Simulation summary

- the aqueous cleavage of the Si-O bond of Si(CH2Cl)(OH)2-OSiH3 (a cluster model of a low-k film or a silane's monolayer) by OH⁻, 3 further explicit waters, etchant at 1 mol/L, associative path: ωB97M-V/C-PCM//B3LYP-D4 (remark: this method missed its lab check; the change with temperature is unreliable) common logarithm of the transition-state theory (TST) rate per bond per second in 1 molar etchant at 80 °C 5.2
- HF-assisted hydrolysis of the Si–H bond of the silicon cluster model Si(SiH₃)₃-H in aqueous solution, 3 extra explicit H2O, [etchant] = 1 M, associative pathway: r2SCAN-D4/SMD//B3LYP-D4 (remark: this method missed its lab check; the change with temperature is unreliable) common logarithm of the transition-state theory (TST) rate per bond per second in 1 molar etchant at 80 °C -6.9
- aqueous Si–O scission in a Si(OH)₃-OSiH₃ cluster used to model SiO₂ (H2O as the attacking species, F⁻ as the assisting anion), 3 extra explicit H2O, [etchant] = 1 M, associative pathway: DLPNO-CCSD(T)/CBS//B3LYP-D4 plus ωB97M-V/SMD solvation (remark: this method missed its lab check; the change with temperature is unreliable) common logarithm of the transition-state theory (TST) rate per bond per second in 1 molar etchant at 80 °C -0.2
- breaking of the Ga-O bond in a cluster model of Ga₂O₃, Ga(OH)F(H₂O)-OGa(OH)₂(H₂O), by aqueous H₂O₂ along a pathway that preserves the latter's O-O bond, pathway with the entering group first bound to the metal, at 1 M etchant with 3 more explicit waters: ωB97M-V/C-PCM//B3LYP-D4 (remark: this method missed its lab check; the change with temperature is unreliable; the metal has fewer neighbors than in many solids, so may react far more easily than its film; the metal may hold too few waters; ωB97M-V's barriers on metals are below measured ones; forms with a further bridge, which can be much lower, were left out) common logarithm of the transition-state theory (TST) rate per bond per second in 1 molar etchant at 80 °C 6.9
- the aqueous cleavage of the Al-O bond of Al(OH)2(H2O)-OAl(OH)2(H2O) (a cluster model of Al2O3) by OH⁻, 3 further explicit waters, etchant at 1 mol/L, hydrolysis: LC-ωPBE-D3(BJ)/SMD//B3LYP-D4 (remark: this method missed its lab check; the change with temperature is unreliable; the metal has fewer neighbors than in many solids, so may react far more easily than its film; the metal may hold too few waters; ωB97M-V's barriers on metals are below measured ones; forms with a further bridge, which can be much lower, were left out) common logarithm of the transition-state theory (TST) rate per bond per second in 1 molar etchant at 80 °C 8.5
- breaking of the Si-O bond in a cluster model of SiO₂, Si(OH)₂F-OSi(OH)₃, on reaction with F⁻ in the aqueous phase, 3 extra explicit H2O, [etchant] = 1 M, associative pathway: r2SCAN-D4/SMD//B3LYP-D4 (remark: this method missed its lab check; the change with temperature is unreliable) common logarithm of the transition-state theory (TST) rate per bond per second in 1 molar etchant at 80 °C 3.9
- aqueous cleavage of the Si-C bond of Si(OH)3-C≡CH (a cluster model of a low-k film, as made or after a plasma) by acid hydrolysis with H3O⁺, 3 extra explicit H2O, [etchant] = 1 M, associative pathway: DLPNO-CCSD(T)/CBS//B3LYP-D4 plus ωB97M-V/SMD solvation (remark: this method missed its lab check; the change with temperature is unreliable; probably too high, as the hydronium must stay beside the bond) common logarithm of the transition-state theory (TST) rate per bond per second in 1 molar etchant at 80 °C -12.8, common logarithm of the transition-state theory (TST) rate per bond per second in 1 molar etchant at 160 °C -10.0
- SiGe cluster model Ge(SiH₃)₃-H undergoing Ge-H oxidation by aqueous HO₂⁻, 3 additional explicit water molecules, 1 M etchant, single-step oxidation: r2SCAN-D4/SMD//B3LYP-D4 (remark: this method missed its lab check; the change with temperature is unreliable; ωB97M-V's barriers for Ge and SiGe are far above those from measured etch rates) common logarithm of the transition-state theory (TST) rate per bond per second in 1 molar etchant at 80 °C 1.9
- Sc(OH)₂(H₂O)–NHSc(OH)₂(H₂O) + H₃O⁺(aq) (Sc–N acid hydrolysis, ScN cluster model), 1 M etchant, +3 explicit H2O, hydrolytic cleavage: PBE0-D3(BJ)/SMD//B3LYP-D4 (remark: this method missed its lab check; the change with temperature is unreliable; the metal has fewer neighbors than in many solids, so may react far more easily than its film; the metal may hold too few waters; ωB97M-V's barriers on metals are below measured ones; forms with a further bridge, which can be much lower, were left out) common logarithm of the transition-state theory (TST) rate per bond per second in 1 molar etchant at 80 °C 4.9, common logarithm of the transition-state theory (TST) rate per bond per second in 1 molar etchant at 160 °C 6.1
- Si(NH₂)₂(OH)-NH₂ + HF reaction in water (Si–N bond breaking, silicon nitride cluster model), 3 extra explicit H2O, [etchant] = 1 M, associative pathway: ωB97M-V/C-PCM//B3LYP-D4 (remark: this method missed its lab check; the change with temperature is unreliable; ωB97M-V's Si-N barriers are far below those from measured etch rates) common logarithm of the transition-state theory (TST) rate per bond per second in 1 molar etchant at 80 °C 8.4
- Si–N bond-breaking step in wet etching of silicon nitride by aqueous H₃PO₄ (Si(NH₂)-NH at one corner of a Si₄(NH)₆ cage cluster, H at the others), adduct-free direct pathway, 1 M etchant, 3 added explicit waters: ωB97M-V/C-PCM//B3LYP-D4 (remark: this method missed its lab check; the change with temperature is unreliable; ωB97M-V's Si-N barriers are far below those from measured etch rates) common logarithm of the transition-state theory (TST) rate per bond per second in 1 molar etchant at 80 °C 8.3, common logarithm of the transition-state theory (TST) rate per bond per second in 1 molar etchant at 160 °C 7.2
- the aqueous cleavage of the Si-C bond of SiF3-CH3 (a cluster model of a low-k organosilicate) by water, 4 further explicit waters, in pure water, associative path: LC-ωPBE-D3(BJ)/SMD//B3LYP-D4 (remark: this method missed its lab check; the change with temperature is unreliable) log10 k (Eyring, per bond, k in s⁻¹, 80 °C, pure water) -11.0, log10 k (Eyring, per bond, k in s⁻¹, 160 °C, pure water) -8.4
- the aqueous cleavage of the Si-O bond of Si(OH)3-OGa(OH)2(H2O) (a cluster model of a silicate of Ga) by water, 3 further explicit waters, in pure water, associative path: LC-ωPBE-D3(BJ)/SMD//B3LYP-D4 (remark: this method missed its lab check; the change with temperature is unreliable; the metal has fewer neighbors than in many solids, so may react far more easily than its film; the metal may hold too few waters; forms with a further bridge, which can be much lower, were left out) log10 k (Eyring, per bond, k in s⁻¹, 80 °C, pure water) 1.7, log10 k (Eyring, per bond, k in s⁻¹, 160 °C, pure water) 2.4
- splitting of In(OH)₂(H₂O)-OIn(OH)₂(H₂O) (model cluster for In₂O₃) at its In–O bond by aqueous HF with two etchant molecules taking part, pathway with the new ligand coordinating to the metal first, 3 additional explicit waters, preformed etchant complex at 1 mol/L: ωB97M-V/C-PCM//B3LYP-D4 (remark: this method missed its lab check; the change with temperature is unreliable; the metal has fewer neighbors than in many solids, so may react far more easily than its film; the metal may hold too few waters; ωB97M-V's barriers on metals are below measured ones; forms with a further bridge, which can be much lower, were left out) log10 of the per-bond transition state theory rate in s⁻¹ at 80 °C with 1 M preformed etchant complex 6.1
- Si–O bond cleavage in SiF₃-OSiH₃ (a cluster model of SiO₂) by HCl in aqueous solution, associative route in 1 M pre-associated etchant with 3 extra explicit solvent waters: ωB97M-V/C-PCM//B3LYP-D4 (remark: this method missed its lab check; the change with temperature is unreliable) log10 of the per-bond transition state theory rate in s⁻¹ at 80 °C with 1 M preformed etchant complex -1.6
- SiF₂-Si bond hydrolysis on model Si(100) (edge of a Si10 cage, H caps, water as reactant and solvent), associative pathway in pure water, 3 extra explicit H2O: PBE0-D3(BJ)/SMD//B3LYP-D4 (remark: this method missed its lab check; the change with temperature is unreliable) log10 k (Eyring, per bond, k in s⁻¹, 80 °C, pure water) 3.1, log10 k (Eyring, per bond, k in s⁻¹, 160 °C, pure water) 3.4
- rupture of the Ge–N bond of Ge(OH)₃-NH₂ (a molecular model of the oxidised surface of germanium nitride) by the OH⁻ anion in water, 3 extra explicit H2O, [etchant] = 1 M, associative pathway: PBE0-D3(BJ)/SMD//B3LYP-D4 (remark: this method missed its lab check; the change with temperature is unreliable) common logarithm of the transition-state theory (TST) rate per bond per second in 1 molar etchant at 80 °C 7.1
- Si–O bond cleavage in the silicon cluster model Si(SiH₃)₃-OH by H₃PO₄ in aqueous solution, adduct-free direct pathway, 1 M etchant, 3 added explicit waters: r2SCAN-D4/SMD//B3LYP-D4 (remark: this method missed its lab check; the change with temperature is unreliable) common logarithm of the transition-state theory (TST) rate per bond per second in 1 molar etchant at 80 °C 2.4, common logarithm of the transition-state theory (TST) rate per bond per second in 1 molar etchant at 160 °C 2.5
- rupture of the silicon–carbon bond of the low-k organosilicate model compound SiF₃-CH₃ by the NH₂O⁻ anion in an aqueous medium, 3 extra explicit H2O, [etchant] = 1 M, associative pathway: DLPNO-CCSD(T)/CBS//B3LYP-D4 plus ωB97M-V/SMD solvation (remark: this method missed its lab check; the change with temperature is unreliable) common logarithm of the transition-state theory (TST) rate per bond per second in 1 molar etchant at 80 °C -7.6
- Ga–As bond cleavage in GaCl₂(H₂O)-AsH₂ (a cluster model of GaAs) by HF in aqueous solution, pathway with the entering group first bound to the metal, at 1 M etchant with 3 more explicit waters: PBE0-D3(BJ)/SMD//B3LYP-D4 (remark: this method missed its lab check; the change with temperature is unreliable; the metal has fewer neighbors than in many solids, so may react far more easily than its film; the metal may hold too few waters; ωB97M-V's barriers on metals are below measured ones) common logarithm of the transition-state theory (TST) rate per bond per second in 1 molar etchant at 80 °C 5.8
- aqueous cleavage of the Si-O bond of Si(OSi(OH)3)F2-OSi(OH)3 (a cluster model of SiO2) by HF, 3 extra explicit H2O, [etchant] = 1 M, associative pathway: PBE0-D3(BJ)/SMD//B3LYP-D4 (remark: this method missed its lab check; the change with temperature is unreliable) common logarithm of the transition-state theory (TST) rate per bond per second in 1 molar etchant at 80 °C 5.9
- Si–O bond cleavage in SiF₃-OSiH₃ (SiO₂ cluster model) by HF with H₃PO₄ in aqueous solution, associative route in 1 M pre-associated etchant with 3 extra explicit solvent waters: LC-ωPBE-D3(BJ)/SMD//B3LYP-D4 (remark: this method missed its lab check; the change with temperature is unreliable) log10 of the per-bond transition state theory rate in s⁻¹ at 80 °C with 1 M preformed etchant complex 5.7, log10 of the per-bond transition state theory rate in s⁻¹ at 160 °C with 1 M preformed etchant complex 5.2
- Si-Cl bond breaking on halogen-etched silicon with H2O as the attacking species (Si(SiH₃)₃-Cl cluster, aq.), associative pathway in pure water, 3 extra explicit H2O: LC-ωPBE-D3(BJ)/SMD//B3LYP-D4 (remark: this method missed its lab check; the change with temperature is unreliable) log10 k (Eyring, per bond, k in s⁻¹, 80 °C, pure water) 7.7, log10 k (Eyring, per bond, k in s⁻¹, 160 °C, pure water) 7.2
- Si–C bond-breaking reaction between H2O and the organosilicate low-k model compound Si(OSiH₃)₃-CH₃ in the aqueous phase, associative pathway in pure water, 3 extra explicit H2O: PBE0-D3(BJ)/SMD//B3LYP-D4 (remark: this method missed its lab check; the change with temperature is unreliable) log10 k (Eyring, per bond, k in s⁻¹, 80 °C, pure water) -18.4, log10 k (Eyring, per bond, k in s⁻¹, 160 °C, pure water) -14.5
- Ga–P bond cleavage in Ga(OH)₂(H₂O)-PH₂ (a cluster model of GaP) by HBr in aqueous solution, pathway with the new ligand coordinating to the metal first, 3 additional explicit waters, preformed etchant complex at 1 mol/L: ωB97M-V/C-PCM//B3LYP-D4 (remark: this method missed its lab check; the change with temperature is unreliable; the metal has fewer neighbors than in many solids, so may react far more easily than its film; the metal may hold too few waters; ωB97M-V's barriers on metals are below measured ones) log10 of the per-bond transition state theory rate in s⁻¹ at 80 °C with 1 M preformed etchant complex 2.0
- Si(NHSiH₃)₂(NH₂)-NH₂ + HF reaction in water (Si–N bond breaking, silicon nitride cluster model), 3 extra explicit H2O, [etchant] = 1 M, associative pathway: PBE0-D3(BJ)/SMD//B3LYP-D4 (remark: this method missed its lab check; the change with temperature is unreliable; ωB97M-V's Si-N barriers are far below those from measured etch rates) common logarithm of the transition-state theory (TST) rate per bond per second in 1 molar etchant at 80 °C 8.7
- the aqueous cleavage of the Hf-O bond of Hf(OH)3-OZr(OH)3 (a cluster model of doped or mixed HfO2) by HF2⁻, 3 further explicit waters, etchant at 1 mol/L, a path on which the metal first binds the new group: ωB97M-V/C-PCM//B3LYP-D4 (remark: this method missed its lab check; the change with temperature is unreliable; the metal has fewer neighbors than in many solids, so may react far more easily than its film; the metal may hold too few waters; ωB97M-V's barriers on metals are below measured ones; forms with a further bridge, which can be much lower, were left out) common logarithm of the transition-state theory (TST) rate per bond per second in 1 molar etchant at 80 °C 2.3
- the aqueous cleavage of the Si-Si bond of Si(BH3⁻)(SiH3)(OH)-SiH3 (a cluster model of silicon with boron) by F⁻, 3 further explicit waters, etchant at 1 mol/L, direct path with no adduct: r2SCAN-D4/SMD//B3LYP-D4 (remark: this method missed its lab check; the change with temperature is unreliable; continuum solvation is poor at so high a charge) common logarithm of the transition-state theory (TST) rate per bond per second in 1 molar etchant at 80 °C -1.4
- Ge–Si oxidation by HO₂⁻(aq) in SiGe modeled as the GeH(GeH₃)(SiH₃)-SiH₃ cluster, with 3 extra water molecules treated explicitly, 1 mol L⁻¹ etchant, oxidation via a multistep mechanism: LC-ωPBE-D3(BJ)/SMD//B3LYP-D4 (remark: this method missed its lab check; the change with temperature is unreliable; ωB97M-V's barriers for Ge and SiGe are far above those from measured etch rates) common logarithm of the transition-state theory (TST) rate per bond per second in 1 molar etchant at 80 °C -1.4
- combined attack of HF and H₃O⁺ on a Si(OSiH₃)(OH)₂-OH cluster representing SiO₂ with Si–O bond rupture in aqueous medium, associative route in 1 M pre-associated etchant with 3 extra explicit solvent waters: ωB97M-V/C-PCM//B3LYP-D4 (remark: this method missed its lab check; the change with temperature is unreliable) log10 of the per-bond transition state theory rate in s⁻¹ at 80 °C with 1 M preformed etchant complex 0.5
- aqueous cleavage of the Si-O bond of Si(CH2NH2)(OH)2-OSiH3 (a cluster model of a low-k film or a silane's monolayer) by water (helped by H3PO4), 3 extra explicit H2O, [etchant] = 1 M, associative pathway: PBE0-D3(BJ)/SMD//B3LYP-D4 (remark: this method missed its lab check; the change with temperature is unreliable) common logarithm of the transition-state theory (TST) rate per bond per second in 1 molar etchant at 80 °C 4.3, common logarithm of the transition-state theory (TST) rate per bond per second in 1 molar etchant at 160 °C 5.8
- the aqueous oxidation of the Si-H bond of Si(OSiH3)3-H (a cluster model of silicon's native oxide) by peracetic acid with HF, 3 further explicit waters, etchant at 1 mol/L, its parts already together, multistep oxidation: LC-ωPBE-D3(BJ)/SMD//B3LYP-D4 (remark: this method missed its lab check; the change with temperature is unreliable) log10 of the per-bond transition state theory rate in s⁻¹ at 80 °C with 1 M preformed etchant complex -7.7